Calculated properties

With CCSD(T) embedded in MP2, we obtain for CH3SH bound to a Ge homodimer on the silicon (100) surface at an applied strain of −2% a binding energy of the intact molecule of 0.887 eV, a barrier to moving the hydrogen of 0.317 eV, a binding energy of the split molecule of 2.39 eV and an energy released on splitting of 1.50 eV.
Calculations on the CH3SeH molecule on a single Ge dimer of the germanium (100) surface strained by −3% with PySCF (PBE-D3) yield a binding energy of the intact molecule of 0.966 eV, a barrier to moving the hydrogen of 0.0299 eV, a binding energy of the split molecule of 2.26 eV and an energy released on splitting of 1.30 eV.